Calculated properties

* Mn2AgSnSe4 (#121), Ga_Sn defect, 1 out of 4: HSE06 hybrid DFT net spin magnetic moment per cell 0.919 μ_B, highest spin magnetic moment among all atomic sites 4.353 μ_B
* CoNi3Al2 (P4mm), Ga substituting for Al (next to 4 Co and 4 Ni), 1 in 8: DFT-LDA (remark: doubtful) net spin magnetic moment per cell 0.000 μ_B
* ordered CaSe0.5Te0.5 (#123), As_Se defect, 25% As doping: r2SCAN meta-GGA net spin magnetic moment per cell 0.953 μ_B
* ilmenite-type MgSiO3, H_O defect, 1 out of 42: AM05 net spin magnetic moment per cell 0.999 μ_B, highest spin magnetic moment among all atomic sites 0.153 μ_B
* stibnite Sb2S3 (Pnma), Si substituting for Sb (3-fold site), 1 in 16: BEEF-vdW net spin magnetic moment per cell 0.999 μ_B, highest spin magnetic moment among all atomic sites 0.242 μ_B
* Ba3SrNb2O9 (#164), Rb_Ba defect (12-fold site), 1 out of 9: r2SCAN meta-GGA net spin magnetic moment per cell 1 μ_B, highest spin magnetic moment among all atomic sites 0.144 μ_B
* K3H2GeNO3 (P-1), Ga substituting for Ge, 1 in 4: DFT (PBEsol) net spin magnetic moment per cell 1 μ_B, highest spin magnetic moment among all atomic sites 0.430 μ_B
* Ga3Al4P6As (#8), neutral V_Ga defect (site 1 of 3), supercell of 28 atoms: r2SCAN meta-GGA (remark: doubtful: the moment doesn't fit the electron count, so bands are partly filled on this k-mesh) net spin magnetic moment per cell 2.185 μ_B, highest spin magnetic moment among all atomic sites 0.397 μ_B
* columbite-type SnO2, Lu_Sn defect, 1 out of 8: r2SCAN meta-GGA net spin magnetic moment per cell 1 μ_B, highest spin magnetic moment among all atomic sites 0.177 μ_B
* Ba3ZrFe2O9 (P-3m1), K substituting for Ba (site 2 of 2), 1 in 9: MS1 net spin magnetic moment per cell 23 μ_B
* GeHfO3 (#160), Al_Ge defect, 1 out of 7: MS-B86bl net spin magnetic moment per cell 1 μ_B, highest spin magnetic moment among all atomic sites 0.230 μ_B
* MgO (#225), Ti_Mg defect, 1 out of 27: r2SCAN meta-GGA net spin magnetic moment per cell 2 μ_B, highest spin magnetic moment among all atomic sites 1.430 μ_B
* Ga2Se2Te (I41md), Pd substituting for Ga, 1 in 12: r2SCAN meta-GGA net spin magnetic moment per cell 1 μ_B, highest spin magnetic moment among all atomic sites 0.455 μ_B
* In7AlAs5Sb3 (#6), neutral V_In defect (site 7 of 7), supercell of 32 atoms: HSE06 hybrid DFT (remark: doubtful) net spin magnetic moment per cell 0.001 μ_B, highest spin magnetic moment among all atomic sites 0.000 μ_B
* RbBeI3 (C2/m), neutral I vacancy (3-fold site), 30-atom cell: r2SCAN meta-GGA net spin magnetic moment per cell 1 μ_B, highest spin magnetic moment among all atomic sites 0.214 μ_B
* Cu2CdSnTe4 (I-42m), Mn substituting for Cd, 1 in 4: r2SCAN meta-GGA net spin magnetic moment per cell 4.999 μ_B, highest spin magnetic moment among all atomic sites 4.487 μ_B